Nb4ZnC2As (space group P-6m2) by MACE-MPA-0 (machine-learned potential) -> elastic constant C44 104.7 GPa, Poisson's ratio (Hill average) 0.291, longitudinal speed of sound in a polycrystal 6.137 km/s, transverse speed of sound in a polycrystal 3.331 km/s, elastic Debye temperature 451.3 K
monoclinic C6H4ClNO (space group P2_1) by r2SCAN+D4 -> computed band gap 0.88 eV
monoclinic C3H9Br2ITe (space group C2/c) by AM05 (remark: doubtful: it includes the strain energy of another functional's geometry) -> formation energy -0.17 eV/atom
Ba2Ag2ZnO2Se2 (space group I4/mmm) by SevenNet-0+D3(BJ) (machine-learned potential) -> elastic constant C44 30.22 GPa, Poisson's ratio (Hill average) 0.310, longitudinal speed of sound in a polycrystal 3.823 km/s, transverse speed of sound in a polycrystal 2.006 km/s, elastic Debye temperature 246.7 K
orthorhombic Zr2ScRh3 (space group Immm) by MACE-MPA-0 (machine-learned potential) -> formation energy -0.85 eV/atom
Hf2SnSSe5 (space group P3m1), -1% biaxial strain in the (0001) plane by r2SCAN0 -> computed smallest direct gap 2.695 eV
tetragonal Rb2SnH5F (space group I4mm) by DFT (r2SCAN) -> volume 17.5 Å³/atom
tetragonal PdAu4Ag3 (space group I4/mmm), +1.2% biaxial strain in the (001) plane by EAM (force field) -> volume 16.6 Å³/atom
monoclinic Pb3GeTeSSe2 (space group C2/m) by DFT-PBEsol (remark: doubtful: the gap is so narrow that the bands may be inverted) -> electron effective mass 0.11 m_e
cubic BaWSe3 (space group Pm-3m) by DFT (r2SCAN) (remark: without LO-TO splitting) -> highest zone-center phonon 213 cm-1
cubic Cu7Cd (space group Fm-3m), +1.5% uniaxial strain along [001] by DFT-PBEsol -> volume 12.5 Å³/atom
hexagonal Ag3C (space group P6_322) by DFT (r2SCAN) -> density 8.943 g/cm³, mean distance to the nearest neighbour 2.198 Å, lattice constant a 5.241 Å, lattice constant c 5.240 Å, mean distance from the Ag site to its 2 nearest neighbours 2.198 Å
rhombohedral La2Ni17 (space group R-3m) by hybrid DFT (HSE06) -> magnetic moment 0.54 μB/atom
triclinic C4H5N3O2 (space group P1), at 6 GPa by rVV10 -> hole mass (harmonic mean over directions) 1.255 m_e
monoclinic Ga3PAs2 (space group C2/m), C2/m order with 56% unlike pairs by GFN1-xTB (tight binding) (remark: doubtful) -> volume 19.2 Å³/atom
ScAuGa (space group C2/m) by PET-OMAD-S (machine-learned potential) -> lowest optical phonon at the zone centre (negative if imaginary) 65.20 cm⁻¹